Computed values

According to r²SCAN, an O atom (bonded to 2 In, 1 Ga and 1 Zn; 2.74 Å from the defect) at an O vacancy holding two H (charge 0; as two H on metals; the missing O was bonded to 3 In and 1 Zn; nearest metals In at 2.1 Å, In at 2.1 Å, Zn at 2.3 Å, In at 2.5 Å and Zn at 2.9 Å) in a-InGaZnO (In:Ga:Zn = 3:1:1) (remark: not checked against measurements; a learned potential made the glass; with the core hole its sign may differ) has an initial-state O 1s binding energy relative to the average for oxygen in the defect-free film of 0.12 eV and an initial-state O 1s core-level binding energy shift relative to the same atom in the defect-free structure of -0.10 eV.